Computed values

Calculations on Re substituting for Ga in hexagonal InGaO3 in P63/mmc (1 in 6) with LDA (remark: doubtful: the moment doesn't fit the electron count, so bands are partly filled on this k-mesh) yield a computed widest gap in the density of states around EF of 1.102 eV and a computed highest occupied to lowest unoccupied eigenvalue gap of 0.000 eV. Measurements on undoped InGaO3 (β-Ga2O3 type, C2/m) find a band gap of 3.3 eV (approximate).

With r²SCAN, we obtain for monoclinic MgGa₄O₇ in C2/c, no. 15 a computed widest gap in the density of states around EF of 3.358 eV and a computed highest occupied to lowest unoccupied eigenvalue gap of 3.358 eV.